Simulation summary

When a Zn atom (bonded to 4 O; 3.39 Å from the defect) at an O vacancy holding one H (charge +1; as H on metal; the missing O was bonded to 1 Ga and 2 Zn; nearest metals Ga at 1.6 Å, Zn at 2.0 Å, Zn at 2.1 Å, Zn at 3.4 Å and Ga at 3.6 Å) in low-density amorphous InGaZnO$_{4}$ (5.24 g/cm³) is calculated with HSE06 on r2SCAN geometries (remark: such values missed their lab check; a learned potential made the glass), the quadrupole coupling C_Q of ⁶⁷Zn is -18.4 MHz.